When a substitutional Ag impurity at the Sn site in SnTiNb2S8 in C2, no. 5 (1 in 4) is calculated with rVV10, the density of states within about 0.4 eV of the Fermi energy is 0.338 states/eV per atom.

We ran DFT (PBEsol) on a substitutional Pd impurity at the In site (next to 1 Cl and 5 I) in ordered InCl0.25I0.75 in Cmmm, no. 65 (1 in 16) (remark: doubtful: the moment doesn't fit the electron count, so bands are partly filled on this k-mesh) and found that its total spin moment per cell is 0.555 μ_B and its largest local spin magnetic moment μ_spin is 0.245 μ_B.

We ran optB88-vdW on Ge substituting for Sn in RhSn2 in I4/mcm (1 in 16) (remark: doubtful: it includes the strain energy of another functional's geometry) and found that its substitution energy is 0.1 eV.

When a substitutional Zn impurity at the In site in Y3Ru2In in P4/mmm, no. 123 (1 in 4) is calculated with DFT (PBEsol), the substitution energy is 0.5 eV.

When Mg2Rh3In in Cmmm, no. 65 is calculated with DFT-LDA, the density of states within about 0.4 eV of the Fermi energy is 0.537 states/eV per atom.

We ran DFT (PBEsol) on the (100) surface of ZrNbGa in P4/nmm (9.6 Å film) and found that its surface energy per unit area is 2.3 J m-2.

When Ca5Sn2Sb in I4/mcm, no. 140 is calculated with HSE06 hybrid DFT, the density of states within about 0.4 eV of the Fermi energy is 0.245 states/eV per atom.

When neutral Br on the Ag site (4-fold site) in CsAgBr2Cl in I4/mmm, no. 139 (30-atom cell) is calculated with DFT-LDA, the largest local spin magnetic moment μ_spin is 0.002 μ_B.

When neutral C on the Si site (next to 1 C) in Si3CGe2 in C222_1, no. 20 (24-atom cell, from the pure elements) is calculated with HSE06 hybrid DFT (remark: doubtful: it includes the strain energy of another functional's geometry), the formation enthalpy is 2.7 eV.

We ran r2SCAN+D4+SOC on a 2D form of MgBrAt in C2/m, no. 12 (2 layers) and found that its conduction band minimum below the vacuum level is 2.5 eV.

When V9Te7Se in P1, no. 1 is calculated with DFT (PBEsol), the mass density is 7.180 g cm⁻³, the average distance from each atom to its closest neighbor is 2.547 Å, the unit-cell edge length a is 6.935 Å, the unit-cell edge length b is 7.076 Å, the cell length c is 7.253 Å and the mean bond length at the Se site for 5-fold coordination is 2.525 Å.

When a substitutional Sb impurity at the As site (site 2 of 2) in Y4SiAs2Se in I-4m2, no. 119 (1 in 8) is calculated with mBEEF, the density of states within about 0.4 eV of the Fermi energy is 0.142 states/eV per atom.

When a substitutional Se impurity at the S site in rock-salt plutonium monosulphide (1 in 16) is calculated with DFT (PBEsol), the unit-cell edge length a is 5.525 Å, the average distance from the dopant site to its 6 nearest neighbors is 2.824 Å and the relative change in mean atomic volume is 0.976 %.

When a (110)-oriented MgZr2Mo surface in P4/mmm, no. 123 (7.2 Å film) is calculated with PET-MAD-S 1.6 (machine-learned potential), the surface energy per unit area is 1.7 J m-2.

We ran HSE06 hybrid DFT on Cu2ZnIn2Se2S3 in Cm (remark: doubtful: it includes the strain energy of another functional's geometry) and found that its ΔH_mix relative to Cu2ZnIn2Se5 (Cm) and Cu2ZnIn2S5 (Cm) is 7.525 meV per atom.

We ran MS0 on a (100)-oriented ZrCoGe surface in P4/nmm, no. 129 (9.5 Å film) and found that its vacuum work function is 3.7 eV.

When a substitutional Ni impurity at the Co site (site 5 of 6) in Co3Ag2 in P3m1, no. 156 (16.7% Ni) is calculated with SOGGA, the density of states within about 0.4 eV of the Fermi energy is 0.919 states/eV per atom, the DOS spin polarization near E_F is -63.17 %, the total spin moment per cell is 9.309 μ_B and the largest local spin magnetic moment μ_spin is 1.831 μ_B.

When Rb4CdP2 in R-3m, no. 166 is calculated with rSCAN, the calculated max. energy gap near E_F is 0.840 eV and the calculated electronic gap between occupied and empty levels is 0.840 eV.

We ran HSE06 hybrid DFT on a neutral Cd monovacancy (site 5 of 6) in ordered Mg0.25Cd0.75S0.75Te0.25 in Cm, no. 8 (32-atom cell) and found that its calculated max. energy gap near E_F is 1.691 eV and its calculated electronic gap between occupied and empty levels is 0.000 eV.

We ran HSE06 hybrid DFT on a neutral Te-on-Mo antisite (site 1 of 2) in BaMo6Te6 in P-6 (26-atom cell, from the pure elements) (remark: doubtful: it includes the strain energy of another functional's geometry) and found that its formation enthalpy is 2.7 eV.

When a substitutional vanadium impurity at the Si site in Si2N2O (disilicon dinitride oxide) in Cmc2_1, no. 36 (1 in 16) is calculated with HSE06 hybrid DFT (remark: doubtful: it includes the strain energy of another functional's geometry), the substitution energy is 1.4 eV.

When a sheet of Hf2S3Se in Pm (4 layers) is calculated with HSE06+D3 (remark: doubtful), the ionization energy is 6.6 eV.

We ran HSEsol on the (110) surface of Ag8Zn2Ga in C2/m (7.8 Å film) and found that its vacuum work function is 4.2 eV.

We ran DFT-LDA on a sheet of SnHfSe3 in P21/m (1 layer) and found that its calculated bandgap is 0.2 eV.